DFT results

| Crystal | Symmetry | Functional | Remark | ΔE<sub>mix</sub> vs. F-43m GaSb and F-43m AlSb [meV atom⁻¹] |
|---|---|---|---|---|
| AlGaSb<sub>2</sub> | P-4m2 | rSCAN | doubtful: it includes the strain energy of another functional's geometry | 2.976 |
| AlGa<sub>3</sub>Sb<sub>4</sub> | P-43m | PBE+D4 | - | 3.668 |